Calculated properties

r²SCAN+SOC predicts that Pd3NiGe4 [Pm] has a density of states within about 0.4 eV of the Fermi level of 0.288 states/eV per atom.
MACE-MPA-0 (machine-learned potential) gives the (11-20) surface of Cu6InSn [P-6m2] (8.1 Å film) a surface energy of 0.91 J/m2.